r2SCAN meta-GGA gives zinc at the Σ27 (115)[1-10] symmetric tilt boundary in face-centered cubic copper (substituting for Cu 0.3 Å from the boundary plane, one solute atom per 1.00 nm²) (remark: this method missed its lab check) an E_seg vs. substitutional solute in bulk Cu (E_seg < 0: segregation favored) of 0.00 eV.